Q: What does HSE06 + SOC give for holes in La2Be2O5 (C2/c)?
A: The Seebeck coefficient at 300 K and a carrier concentration of 1e+18 cm⁻³ is 600 μV/K, the Seebeck coefficient at 300 K and a carrier concentration of 1e+19 cm⁻³ is 404 μV/K, the Seebeck coefficient at 300 K and a carrier concentration of 1e+20 cm⁻³ is 220 μV/K and the Seebeck coefficient at 300 K and a carrier concentration of 1e+21 cm⁻³ is 87 μV/K.

Q: What does HSE06 + SOC give for electrons in Rb3NaBe2F8 (P-3m1)?
A: The Seebeck coefficient at 300 K and a carrier concentration of 1e+18 cm⁻³ is -410 μV/K, the Seebeck coefficient at 300 K and a carrier concentration of 1e+19 cm⁻³ is -218 μV/K and the Seebeck coefficient at 300 K and a carrier concentration of 1e+20 cm⁻³ is -71 μV/K.

Q: What does r2SCAN + SOC give for p-type carriers in Sn2TeSe6 (C2/m) (remark: The undoped crystal's own electrons and holes change the coefficient by 10 μV/K or more up to 10¹⁹ per cm³ at 600 K and up to 10²⁰ at 900 K, and the second set's often at heavier doping and lower temperature too. Those values, of which some even have their sign reversed, hang on the gap, and on giving electrons and holes the same relaxation time. r2SCAN usually makes a gap too narrow. HSE06 gives these bands a gap of 0.58 eV)?
A: The Seebeck coefficient at 300 K and a carrier concentration of 1e+18 cm⁻³ is 505 μV/K, the Seebeck coefficient at 300 K and a carrier concentration of 1e+19 cm⁻³ is 314 μV/K, the Seebeck coefficient at 300 K and a carrier concentration of 1e+20 cm⁻³ is 141 μV/K and the Seebeck coefficient at 300 K and a carrier concentration of 1e+21 cm⁻³ is 33 μV/K.

Task: estimate the r2SCAN + SOC result for p-type carriers in barium zirconium titanium sulfide Ba2ZrTiS6 (R-3m) (remark: The undoped crystal's own electrons and holes change the coefficient by 10 μV/K or more up to 10¹⁸ per cm³ at 300 K, up to 10¹⁹ at 600 K and up to 10²⁰ at 900 K, and the second set's often at heavier doping and lower temperature too. Those values, of which some even have their sign reversed, hang on the gap, and on giving electrons and holes the same relaxation time. r2SCAN usually makes a gap too narrow. HSE06 gives these bands a gap of 0.64 eV).
Answer: Seebeck coefficient at 300 K and a carrier concentration of 1e+18 cm⁻³ 285 μV/K, Seebeck coefficient at 300 K and a carrier concentration of 1e+19 cm⁻³ 266 μV/K, Seebeck coefficient at 300 K and a carrier concentration of 1e+20 cm⁻³ 115 μV/K and Seebeck coefficient at 300 K and a carrier concentration of 1e+21 cm⁻³ 78 μV/K

Task: estimate the HSE06 + SOC result for negative charge carriers (e⁻) in barium calcium tantalum oxide Ba3CaTa2O9 (P-3m1).
Answer: Seebeck coefficient at 300 K and a carrier concentration of 1e+18 cm⁻³ -463 μV/K, Seebeck coefficient at 300 K and a carrier concentration of 1e+19 cm⁻³ -272 μV/K, Seebeck coefficient at 300 K and a carrier concentration of 1e+20 cm⁻³ -132 μV/K and Seebeck coefficient at 300 K and a carrier concentration of 1e+21 cm⁻³ -72 μV/K

Q: What does HSE06 + SOC give for negative charge carriers (e⁻) in BaAu2SiS4 (I222)?
A: The Seebeck coefficient at 300 K and a carrier concentration of 1e+18 cm⁻³ is -357 μV/K, the Seebeck coefficient at 300 K and a carrier concentration of 1e+19 cm⁻³ is -170 μV/K and the Seebeck coefficient at 300 K and a carrier concentration of 1e+20 cm⁻³ is -49 μV/K.

Q: What does HSE06 + SOC give for negative charge carriers (e⁻) in silver copper tantalum selenide AgCu2TaSe4 (P-42m)?
A: The Seebeck coefficient at 300 K and a carrier concentration of 1e+18 cm⁻³ is -520 μV/K, the Seebeck coefficient at 300 K and a carrier concentration of 1e+19 cm⁻³ is -324 μV/K, the Seebeck coefficient at 300 K and a carrier concentration of 1e+20 cm⁻³ is -153 μV/K and the Seebeck coefficient at 300 K and a carrier concentration of 1e+21 cm⁻³ is -74 μV/K.

Task: estimate the r2SCAN + SOC result for p-type carriers in rubidium copper carbide RbCuC2 (P42/mmc).
Answer: Seebeck coefficient at 300 K and a carrier concentration of 1e+18 cm⁻³ 754 μV/K, Seebeck coefficient at 300 K and a carrier concentration of 1e+19 cm⁻³ 556 μV/K, Seebeck coefficient at 300 K and a carrier concentration of 1e+20 cm⁻³ 358 μV/K and Seebeck coefficient at 300 K and a carrier concentration of 1e+21 cm⁻³ 163 μV/K

Task: estimate the r2SCAN + SOC result for p-type carriers in NbOBr3 (P-421m).
Answer: Seebeck coefficient at 300 K and a carrier concentration of 1e+18 cm⁻³ 674 μV/K, Seebeck coefficient at 300 K and a carrier concentration of 1e+19 cm⁻³ 475 μV/K, Seebeck coefficient at 300 K and a carrier concentration of 1e+20 cm⁻³ 277 μV/K and Seebeck coefficient at 300 K and a carrier concentration of 1e+21 cm⁻³ 79 μV/K

Task: estimate the r2SCAN + SOC result for electrons in SrCrO4 (I41/a).
Answer: Seebeck coefficient at 300 K and a carrier concentration of 1e+18 cm⁻³ -627 μV/K, Seebeck coefficient at 300 K and a carrier concentration of 1e+19 cm⁻³ -430 μV/K, Seebeck coefficient at 300 K and a carrier concentration of 1e+20 cm⁻³ -242 μV/K and Seebeck coefficient at 300 K and a carrier concentration of 1e+21 cm⁻³ -112 μV/K

Q: What does r2SCAN + SOC give for negative charge carriers (e⁻) in barium tantalum nitride BaTa2N4 (Cc)?
A: The Seebeck coefficient at 300 K and a carrier concentration of 1e+18 cm⁻³ is -629 μV/K, the Seebeck coefficient at 300 K and a carrier concentration of 1e+19 cm⁻³ is -432 μV/K, the Seebeck coefficient at 300 K and a carrier concentration of 1e+20 cm⁻³ is -246 μV/K and the Seebeck coefficient at 300 K and a carrier concentration of 1e+21 cm⁻³ is -105 μV/K.

Q: What does r2SCAN + SOC give for p-type carriers in rhombohedral CdTiO3?
A: The Seebeck coefficient at 300 K and a carrier concentration of 1e+18 cm⁻³ is 780 μV/K, the Seebeck coefficient at 300 K and a carrier concentration of 1e+19 cm⁻³ is 581 μV/K, the Seebeck coefficient at 300 K and a carrier concentration of 1e+20 cm⁻³ is 384 μV/K and the Seebeck coefficient at 300 K and a carrier concentration of 1e+21 cm⁻³ is 193 μV/K.